[optB88-vdW] tetragonal Cu2InGaSe4 (copper indium gallium selenide) (space group I-42m): ΔH_f = -0.44 eV atom⁻¹
[PBEsol] MgTiAuLi (space group F-43m): directional harmonic mean hole mass ⟨1/m_h*⟩⁻¹ = 1.622 m₀, isotropic shear modulus μ (Hill approximation) = 60.91 GPa, aggregate Young's modulus Y (VRH) = 150.0 GPa, elastic stiffness coefficient c11 = 139.6 GPa, elastic stiffness coefficient c12 = 69.96 GPa
[HSE06] trigonal MoCdInF6 (molybdenum cadmium indium fluoride) (space group P312): frequency of the lowest Γ-point optical mode (negative values denote imaginary frequencies) = 49.82 cm^-1
[rVV10] ZrTe2S (space group P21/m): incompressibility = 40 GPa
[rev-vdW-DF2] orthorhombic germanium ditelluride (GeTe2) (space group Fdd2): V/N = 37.0 Å³/atom
[SOGGA] WMoPt2 (space group P4/mmm), on the lattice of WMoRh2: density of states within about 0.2 eV of the Fermi energy = 0.961 states/eV per atom
[vdW-DF-cx] trigonal InAlN2 (indium aluminum nitride) (space group P3m1): directional harmonic mean hole mass ⟨1/m_h*⟩⁻¹ = 0.423 m₀
[HSE12] rhombohedral antimony (space group R-3m), under biaxial strain of +1% in the (11-20) plane, other dimensions fixed: calculated band gap = 0.00 eV [observed: unstrained Sb (amorphous): band gap = 0.1 eV]